Crystal  Symmetry  Case  Functional  Remark  Result
wurtzite ZnS  -  +2% biaxial strain in the (0001) plane  PBEsol+D3(BJ)  -  lowest optical phonon at the zone centre (negative if imaginary) 67.09 cm⁻¹
ZnHgSTe  Pmm2, orthorhombic  +3% shear strain between [100] and [001]  Stillinger-Weber (force field)  -  lowest optical phonon at the zone centre (negative if imaginary) 83.44 cm⁻¹
Cs3NbO8  I-42m  -  MACE-MPA-0 (machine-learned potential)  -  lowest optical phonon at the zone centre (negative if imaginary) 49.48 cm⁻¹
sodium gallium selenide (NaGaSe2)  I-42d, tetragonal  -  GGA-PBEsol  -  lowest optical phonon at the zone centre (negative if imaginary) 50.39 cm⁻¹; mean electronic relative permittivity 5.622; long-wavelength refractive index (mean over directions) 2.371
ordered W0.5Mo0.5Te2  -  sheet, -1.6% biaxial strain in its plane  PET-OMat-S (machine-learned potential)  -  lowest optical phonon at the zone centre (negative if imaginary) 73.28 cm⁻¹
NbSi3C2Ge2  P3m1, trigonal  -  PET-MAD-S 1.6 (machine-learned potential)  -  lowest optical phonon at the zone centre (negative if imaginary) 58.61 cm⁻¹
intermetallic MnFe3Pd4  I4/mmm, tetragonal  -  PET-OMat-S (machine-learned potential)  -  lowest optical phonon at the zone centre (negative if imaginary) 63.55 cm⁻¹
aluminum copper indium oxide (AlCu2InO4)  P-3m1, trigonal  -  GGA-PBE  -  lowest optical phonon at the zone centre (negative if imaginary) 51.96 cm⁻¹
platinum zinc cobalt oxide (Pt2ZnCoO4)  P2/m, monoclinic  -  MACE-MPA-0 (machine-learned potential)  -  lowest optical phonon at the zone centre (negative if imaginary) 68.60 cm⁻¹
WO3  Pm-3m  +1% uniaxial strain along [001]  rev-vdW-DF2  -  lowest optical phonon at the zone centre (negative if imaginary) -315.4 cm⁻¹
PbSi2C2Sn  P3m1, trigonal  -  PET-OMAD-S (machine-learned potential)  -  lowest optical phonon at the zone centre (negative if imaginary) 21.32 cm⁻¹
AgCuHgI4  P222  +1.6% biaxial strain in the (100) plane  GFN1-xTB (tight binding)  -  lowest optical phonon at the zone centre (negative if imaginary) 42.63 cm⁻¹
strontium manganese silicide (SrMnSi2)  I4/mmm, tetragonal  -  MACE-MPA-0 (machine-learned potential)  -  lowest optical phonon at the zone centre (negative if imaginary) 72.63 cm⁻¹
intermetallic IrCoNiAl3  P3m1, trigonal  -  MACE-MPA-0 (machine-learned potential)  -  lowest optical phonon at the zone centre (negative if imaginary) 139.2 cm⁻¹
barium lead zirconium oxide (Ba2PbZr3O9)  P4/mmm, tetragonal  -  MACE-MPA-0 (machine-learned potential)  -  lowest optical phonon at the zone centre (negative if imaginary) -94.18 cm⁻¹
Al2CO  P-6m2, hexagonal  at 3 GPa  SevenNet-0+D3(BJ) (machine-learned potential)  -  lowest optical phonon at the zone centre (negative if imaginary) 276.7 cm⁻¹
ordered Si0.5Ge0.5  I-4m2, tetragonal  -  GFN1-xTB (tight binding)  -  lowest optical phonon at the zone centre (negative if imaginary) 72.24 cm⁻¹
TiSe  P63/mmc  +2.4% biaxial strain in the (0001) plane, other dimensions held  GGA-PBEsol  -  lowest optical phonon at the zone centre (negative if imaginary) 164.3 cm⁻¹
monoclinic InSe  -  -  PBEsol+D3  -  lowest optical phonon at the zone centre (negative if imaginary) 42.52 cm⁻¹
Ge11Sn  Cm, monoclinic  -  PET-OMAD-S (machine-learned potential)  -  lowest optical phonon at the zone centre (negative if imaginary) 40.26 cm⁻¹
cubic perovskite AgMgF3  Pm-3m, cubic  -  LDA  -  lowest optical phonon at the zone centre (negative if imaginary) 64.04 cm⁻¹; mean electronic relative permittivity 2.910; long-wavelength refractive index (mean over directions) 1.706; birefringence (extraordinary less ordinary index) 0.000
MgSiO3  C2/m  -  MACE-MPA-0 (machine-learned potential)  -  lowest optical phonon at the zone centre (negative if imaginary) 142.6 cm⁻¹
KCdSb  P4/nmm  -2% biaxial strain in the (001) plane  r²SCAN  doubtful: the k-mesh, or the interpolation on it, may be too coarse  lowest optical phonon at the zone centre (negative if imaginary) 15.29 cm⁻¹
CsPbClBr2  P4/mmm  -  LDA  -  lowest optical phonon at the zone centre (negative if imaginary) -40.71 cm⁻¹